Compound & Method & Remark & Result \\
\hline
a-Se50Te42Ge8 & r2SCAN+rVV10 & a learned potential made the glass; this method failed its lab check; its conductivities tend to be low & Allen-Feldman thermal conductivity (600 K) 0.136 W/(m K) \\
amorphous Ge31S36Se33 & r2SCAN+rVV10 & a learned potential made the glass; this method failed its lab check; its conductivities tend to be low & Allen-Feldman thermal conductivity (600 K) 0.166 W/(m K) \\
amorphous Al56Zr26Hf18 oxynitride with 50% N & r2SCAN+rVV10 & a learned potential made the glass; this method failed its lab check; its conductivities tend to be low & Allen-Feldman thermal conductivity (100 K) 0.384 W/(m K); Allen-Feldman thermal conductivity (150 K) 0.577 W/(m K); Allen-Feldman thermal conductivity (200 K) 0.729 W/(m K); Allen-Feldman thermal conductivity (250 K) 0.843 W/(m K); Allen-Feldman thermal conductivity (400 K) 1.04 W/(m K); Allen-Feldman thermal conductivity (500 K) 1.10 W/(m K) \\
amorphous Si56Al44 oxynitride with 9% N & r2SCAN+rVV10 & a learned potential made the glass; this method failed its lab check; its conductivities tend to be low & Allen-Feldman thermal conductivity (100 K) 0.460 W/(m K); Allen-Feldman thermal conductivity (150 K) 0.682 W/(m K); Allen-Feldman thermal conductivity (200 K) 0.842 W/(m K); Allen-Feldman thermal conductivity (250 K) 0.960 W/(m K); Allen-Feldman thermal conductivity (400 K) 1.16 W/(m K); Allen-Feldman thermal conductivity (500 K) 1.23 W/(m K) \\
a-C67Si33 (mass density 2.208 g cm⁻³) & r2SCAN+rVV10 & a learned potential made the glass; this method failed its lab check; its conductivities tend to be low & Allen-Feldman thermal conductivity (100 K) 0.413 W/(m K); Allen-Feldman thermal conductivity (150 K) 0.636 W/(m K); Allen-Feldman thermal conductivity (200 K) 0.794 W/(m K); Allen-Feldman thermal conductivity (250 K) 0.902 W/(m K); Allen-Feldman thermal conductivity (400 K) 1.07 W/(m K); Allen-Feldman thermal conductivity (500 K) 1.12 W/(m K) \\
a-Bi2O3-Ga2O3-TeO2 (molar ratio 40.4:35.1:24.6) & r2SCAN+rVV10 & a learned potential made the glass; this method failed its lab check; its conductivities tend to be low & Allen-Feldman thermal conductivity (600 K) 0.544 W/(m K) \\
a-Te56Ge33In11 & r2SCAN+rVV10 & a learned potential made the glass; this method failed its lab check; its conductivities tend to be low & Allen-Feldman thermal conductivity (600 K) 0.153 W/(m K) \\
a-In2O3-SiO2 (molar ratio 72.4:27.6) & r2SCAN+rVV10 & a learned potential made the glass; this method failed its lab check; its conductivities tend to be low & Allen-Feldman thermal conductivity (100 K) 0.418 W/(m K); Allen-Feldman thermal conductivity (150 K) 0.540 W/(m K); Allen-Feldman thermal conductivity (200 K) 0.622 W/(m K); Allen-Feldman thermal conductivity (250 K) 0.677 W/(m K); Allen-Feldman thermal conductivity (400 K) 0.761 W/(m K); Allen-Feldman thermal conductivity (500 K) 0.786 W/(m K) \\
amorphous La57Zr43 oxide & r2SCAN+rVV10 & a learned potential made the glass; this method failed its lab check; its conductivities tend to be low & Allen-Feldman thermal conductivity (100 K) 0.423 W/(m K); Allen-Feldman thermal conductivity (150 K) 0.569 W/(m K); Allen-Feldman thermal conductivity (200 K) 0.668 W/(m K); Allen-Feldman thermal conductivity (250 K) 0.734 W/(m K); Allen-Feldman thermal conductivity (400 K) 0.831 W/(m K); Allen-Feldman thermal conductivity (500 K) 0.860 W/(m K) \\
a-Si0.95Zr0.05ON0.67 & r2SCAN+rVV10 & a learned potential made the glass; the cells have voids; this method failed its lab check; its conductivities tend to be low & Allen-Feldman thermal conductivity (600 K) 1.15 W/(m K) \\
a-ZnO-WO3-Ga2O3 (molar ratio 80.6:14.7:4.7) & r2SCAN+rVV10 & a learned potential made the glass; this method failed its lab check; its conductivities tend to be low & Allen-Feldman thermal conductivity (100 K) 0.413 W/(m K); Allen-Feldman thermal conductivity (150 K) 0.522 W/(m K); Allen-Feldman thermal conductivity (200 K) 0.594 W/(m K); Allen-Feldman thermal conductivity (250 K) 0.642 W/(m K); Allen-Feldman thermal conductivity (400 K) 0.717 W/(m K); Allen-Feldman thermal conductivity (500 K) 0.740 W/(m K) \\
amorphous Ge15Te50S35 & r2SCAN+rVV10 & a learned potential made the glass; the alloy has partly unmixed; this method failed its lab check; its conductivities tend to be low & Allen-Feldman thermal conductivity (100 K) 0.129 W/(m K); Allen-Feldman thermal conductivity (150 K) 0.136 W/(m K); Allen-Feldman thermal conductivity (200 K) 0.140 W/(m K); Allen-Feldman thermal conductivity (250 K) 0.142 W/(m K); Allen-Feldman thermal conductivity (400 K) 0.144 W/(m K); Allen-Feldman thermal conductivity (500 K) 0.145 W/(m K) \\
a-ZrO2-HfO2-Al2O3 (molar ratio 42.1:40.9:17) & r2SCAN+rVV10 & a learned potential made the glass; this method failed its lab check; its conductivities tend to be low & Allen-Feldman thermal conductivity (600 K) 1.12 W/(m K) \\
amorphous Ge9Se83S8 & r2SCAN+rVV10 & a learned potential made the glass; this method failed its lab check; its conductivities tend to be low & Allen-Feldman thermal conductivity (100 K) 0.115 W/(m K); Allen-Feldman thermal conductivity (150 K) 0.120 W/(m K); Allen-Feldman thermal conductivity (200 K) 0.122 W/(m K); Allen-Feldman thermal conductivity (250 K) 0.123 W/(m K); Allen-Feldman thermal conductivity (400 K) 0.125 W/(m K); Allen-Feldman thermal conductivity (500 K) 0.125 W/(m K) \\
amorphous B55C28N17 at 2.530 g/cm³ & r2SCAN+rVV10 & a learned potential made the glass; this method failed its lab check; its conductivities tend to be low & Allen-Feldman thermal conductivity (100 K) 0.454 W/(m K); Allen-Feldman thermal conductivity (150 K) 0.848 W/(m K); Allen-Feldman thermal conductivity (200 K) 1.24 W/(m K); Allen-Feldman thermal conductivity (250 K) 1.58 W/(m K); Allen-Feldman thermal conductivity (400 K) 2.28 W/(m K); Allen-Feldman thermal conductivity (500 K) 2.54 W/(m K) \\
amorphous Ge44Sb14Te31Se11 & r2SCAN+rVV10 & a learned potential made the glass; this method failed its lab check; its conductivities tend to be low & Allen-Feldman thermal conductivity (600 K) 0.168 W/(m K) \\